{"compound": "Cu₄GeO₄", "space_group": "I4₁/a", "method": "r²SCAN+U", "volume [Å3/atom]": 13.9}
{"compound": "Re7Pt", "space_group": "P-6m2", "method": "DFT (r2SCAN)", "volume [Å3/atom]": 14.7}
{"compound": "Ni₂Al", "space_group": "Fm3̄m", "method": "DFT-PBEsol", "volume [Å3/atom]": 13.1}
{"compound": "CdIn₂SiTe₄", "space_group": "I4̄2m", "method": "DFT (r2SCAN)", "volume [Å3/atom]": 31.9}
{"compound": "Cs2AgAlBr6", "space_group": "Fm-3m", "method": "hybrid DFT (HSE06)", "volume [Å3/atom]": 32.1}
{"compound": "ZnGe₂O₂N₂", "space_group": "R3̄m", "method": "HSE06+D3", "volume [Å3/atom]": 10.9}
{"compound": "Tl₃TaSe₂", "space_group": "R3m", "method": "r²SCAN+rVV10", "volume [Å3/atom]": 25.8}
{"compound": "ordered Mg₀.₇₅Hg₀.₂₅Te", "space_group": "I4̄2m", "method": "r²SCAN+rVV10", "volume [Å3/atom]": 33.7}
{"compound": "CaY₂S₄", "space_group": "Fd3̄m", "method": "DFT (r2SCAN)", "volume [Å3/atom]": 27.1}
{"compound": "Ag₂HgSiTe₄", "space_group": "I4̄2m", "method": "r²SCANh", "volume [Å3/atom]": 31.4}
{"compound": "Pd₅Au₇", "space_group": "Cmmm", "method": "DFT (r2SCAN)", "volume [Å3/atom]": 16.4}
{"compound": "P4S6", "space_group": "F-43m", "method": "r²SCAN+rVV10", "volume [Å3/atom]": 25.8}